Hf2CoIn in P4/mmm, #123 (ferromagnetic) was studied in DFT-PBEsol, where its net magnetic moment equals 0.21 μB/atom. Co5PdPt2 in R3m, #160 (at the lattice parameters of Co5PdNi2) was studied in DFT-r2SCAN, where its net magnetic moment equals 1.25 μB/atom. Within r²SCAN+SOC, NdCu2BiO2Se2 in P4mm, #99 is found to have a net magnetic moment of 0.38 μB/atom. ZrVSi2O7 in C2, #5 (ferromagnetic) was studied in DFT-HSE06, where its net magnetic moment equals 0.27 μB/atom. Mg2MnIBr5 in Cm, #8 (AFM stacking of FM (110) layers) was studied in DFT-HSE06, where its net magnetic moment equals 0.00 μB/atom. Within r²SCAN+rVV10, AlVCl4I2 in C2/m, #12 is found to have a net magnetic moment of 0.25 μB/atom. W2VO6 in P4_2/mnm, #136 was studied in DFT-r2SCAN, where its net magnetic moment equals 0.31 μB/atom. Within DFT (LDA), BaMn2Ge2 in I4/mmm, #139 ((001)-plane biaxial strain: +2%) is found to have a net magnetic moment of 0.77 μB/atom. Within MS0, NbVI6 in P-31m, #162 is found to have a net magnetic moment of 0.25 μB/atom. Within optB86b-vdW, Mg2Pt9Ir in P4/mmm, #123 (remark: doubtful) is found to have a net magnetic moment of 0.09 μB/atom. W3Cr3C2N4 in P3m1, #156 (at the lattice parameters of Nb3Cr3C2N4) was studied in TPSS, where its net magnetic moment equals 0.55 μB/atom. Within DFT-r2SCAN, Cr3Fe in Cmcm (remark: doubtful) is found to have a net magnetic moment of 0.39 μB/atom. Ba2CoAuN2 in Pmmm, #47 (at the lattice parameters of Ba2CoCuN2) was studied in DFT-PBEsol, where its net magnetic moment equals 0.00 μB/atom. Within DFT-PBEsol, CrRh2In in I4/mmm, #139 is found to have a net magnetic moment of 0.00 μB/atom. Pu2InGe in P4/mmm, #123 was studied in DFT-HSE06 (remark: not the ground state; doubtful: it relaxed to a cell whose proportions differ from the given one's by over 8%), where its net magnetic moment equals 0.00 μB/atom. Rb3CrTe4 in I-43m, #217 was studied in r²SCAN+rVV10, where its net magnetic moment equals 0.12 μB/atom. Within DFT-PBEsol, VPtAl in P63/mmc (spins alternating (10-10) planes) (remark: doubtful) is found to have a net magnetic moment of 0.00 μB/atom. Na2VS2F in C2/m, #12 (at p = 8 GPa) was studied in DFT-HSE06 (remark: doubtful: it relaxed to a cell whose proportions differ from the given one's by over 8%), where its net magnetic moment equals 0.00 μB/atom. Ni2SiO4 in Fd-3m (at 10 GPa) was studied in DFT-HSE06, where its net magnetic moment equals 0.57 μB/atom. Within DFT-r2SCAN, Fe3In4 in C2/m (at 12 GPa) is found to have a net magnetic moment of 0.00 μB/atom. Within DFT-HSE06, MnCo2Ni9 in P4/mmm, #123 is found to have a net magnetic moment of 1.26 μB/atom. ZrRuCo4 in F-43m (+1% biaxial strain in the (001) plane) was studied in DFT-r2SCAN, where its net magnetic moment equals 1.25 μB/atom. Within optB88-vdW, CrFeIr2 in P2/m, #10 is found to have a net magnetic moment of 0.26 μB/atom. Fe2PtPd4Ni5 in Pm, #6 ((001)-plane biaxial strain: +1.5%) was studied in DFT-PBEsol, where its net magnetic moment equals 0.90 μB/atom.